Computed values

rev-vdW-DF2 run on AlN(10-10), with one NH2 on each top Al and one H on each top N, band of the antisymmetric deformation of CH3 bonded to Si (6 modes per cell) at the reacting site after the step N-H* + SiMe3(NMe2) → N-SiMe3* + HNMe2, 0.9 nm² cell (remark: the product may have lower forms) finished: harmonic wavenumber (intensity-weighted mean) = 1406 cm-1
ωB97M-V/SMD//B3LYP-D4 run on aqueous-phase scission of the germanium–oxygen bond in Ge(OH)F2-OGe(OH)3 (a molecular model for GeO2) by the F⁻ ion, 3 additional explicit H₂O, etchant at 1 mol L⁻¹, associative reaction path (remark: this method missed its lab check; the change with temperature is unreliable) finished: Gibbs energy barrier at 80 °C (largest rise from the reactants or any minimum reached first) = 28.3 kJ/mol, log10 of the Eyring rate per bond in s⁻¹ (80 °C, 1 mol/L of etchant) = 8.7
HSE06 ΔSCF on r2SCAN geometries run on amorphous In-Ga-Zn oxide (In:Ga:Zn = 10:1:1), In atom (neighbours O at 1.98, 2.05, 2.08 and 2.10 Å; nearest metal Ga at 3.17 Å; 3.45 Å from the defect) at interstitial H (charge +1; as a hydroxyl; nearest metals In at 2.6 Å, In at 2.6 Å, Ga at 2.7 Å, In at 3.1 Å and Zn at 3.2 Å) (remark: not checked against measurements; a learned potential made the glass; without the cell's charged background, about 0.2 eV higher per unit of positive charge) finished: core-level In 3d binding-energy shift (relative to its element's mean in the defect-free film) = 0.25 eV
GGA-PBEsol run on perovskite-type CaTiO3 in which lanthanum replaces 2 of the calcium atoms and scandium replaces 2 of the titanium atoms in 8 formula units, one SQS supercell relaxed to zero stress, P1 symmetry, a_pc ≤ b_pc ≤ c_pc, monodomain, fixed-strain response at T = 0 K (remark: the same calculation in r2SCAN+rVV10 missed its lab check; the perovskite cell's tilts and polarity may come from its cation order; functionals disagree on how polar it is; the cell is polar, so this may be a frozen ferroelectric's response; r2SCAN+rVV10 overestimates undoped CaTiO3's permittivity) finished: lowest principal static permittivity = 55.4, middle principal static permittivity = 83.9, highest principal static permittivity = 234
r2SCAN meta-GGA run on heavily Zr-doped ZnO (P6₃mc) at a doping level of 8.8×10²⁰ cm⁻³ (2.08% of Zn replaced), neutral dopants arranged periodically, fixed undoped r2SCAN cell, without spin-orbit interaction (remark: not checked against measurements) finished: number of free electrons per dopant = 2
GGA-PBEsol run on single Ta adatom on the Ir(111) surface (remark: the same calculation in r2SCAN+rVV10 missed its lab check on barriers) finished: hopping diffusion barrier in the easiest direction = 0.586 eV
HSE06 ΔSCF run on Si0.75Ge0.25(001)/SiO2 heterostructure with the Si0.75Ge0.25 epitaxially strained to Si, Ge atom (bonded to 3 Si at 2.35 to 2.38 Å and 1 Ge at 2.42 Å; 3.8 Å from the defect's centre; 4.7 Å into the Si0.75Ge0.25 from the interface) at a Si vacancy (charge 0; 4.8 Å into the Si0.75Ge0.25 from the interface) in a stack (remark: atoms' shifts narrowly missed their lab check; one small model of the interface; the alloy is an ordered stand-in) finished: core-level Ge 2p binding-energy shift (relative to the same atom without the defect) = -0.16 eV
HSE06 ΔSCF on r2SCAN+rVV10 geometries run on hydroxylated m-HfO2(-111) with terminal and bridging OH coverages of 2.3 and 2.3 nm⁻², Cl atom (in Cl3Zr; bonded to Zr, and to Hf of the surface; one of 2 alike) of reacted ZrCl4 (split into Cl3Zr (on Hf and O) and Cl (on Hf)), adsorbed at an areal density of 0.76/nm² (remark: its lab check passed, but had no case like this; other products may be lower) finished: core-level Cl 2p3/2 binding energy (from the vacuum level of the adsorbate-free surface, calibrated to one measured line) = 203.81 eV
HSE06 on r2SCAN geometries run on 1.3×10²¹ cm⁻³ Te-doped SiC (polytype 4H, P63mc, Si-site dopant fraction 2.78%), periodic neutral impurity centers of C_1h symmetry, pseudo-cubic site with a first shell of 4 C, pristine r2SCAN lattice vectors, non-SOC calculation (remark: not checked against measurements) finished: calculated band gap of the undoped host = 3.137 eV
transition-state theory on optB88-vdW//r2SCAN+rVV10 run on clean (110) facet of Mo, reaction Mo(NtBu)2(NMe2)2 → Mo(NtBu)2(NMe2)* + NMe2* (Mo(NtBu)2(NMe2)2 = bis(tert-butylimido)bis(dimethylamido)molybdenum) at a full inhibitor layer of bis(dimethylamino)dimethylsilane (bound by SiMe2(NMe2)2 → SiC6H17N2* + ½ H2; 2.0 per nm²), 1.54 nm² periodic slab, gas held at 10 Pa (remark: not checked against measurements; a higher saddle may lie on the way; a product has no bond to the surface, and might desorb; an unconfirmed saddle; the inhibitors move aside, over an unknown barrier; with estimated vibrations) finished: log10 of the net rate per site in s⁻¹, ignoring competing reactions (150 °C) = -36.0, log10 of the net rate per site in s⁻¹, ignoring competing reactions (250 °C) = -30.6, log10 of the net rate per site in s⁻¹, ignoring competing reactions (350 °C) = -26.8
r2SCAN with HSE06 band edges + a polaron self-interaction correction run on α-quartz GeO2 (P3121), point defect Zr_{Ge} finished: zero phonon line (electron capture at charge +1) = 4.38 eV, relaxation energy (electron capture at charge +1) = 1.89 eV, mean phonon energy (electron capture at charge +1) = 44 meV, lower bound on the Huang Rhys factor (electron capture at charge +1) = 42.6, classical barrier to nonradiative capture (electron capture at charge +1) = 0.83 eV, emission width at 300 K (electron capture at charge +1) = 0.82 eV
r2SCAN+rVV10 run on bare, unpassivated amorphous InGaZnO4, Si atom (bonded to 2 H and 2 I, and to O of the surface) of intact adsorbed SiH2I2, adsorbed at an areal density of 0.86/nm² (remark: one small patch, and a learned potential made the glass; at best metastable, as a reacted form is lower) finished: shortest bond length Si-H = 1.47 Å, longest bond length Si-H = 1.64 Å, shortest bond length Si-I = 2.55 Å, longest bond length Si-I = 2.68 Å, bond length Si-O (to the surface) = 1.67 Å, height above the adsorbate-free surface's top heavy atom = 0.1 Å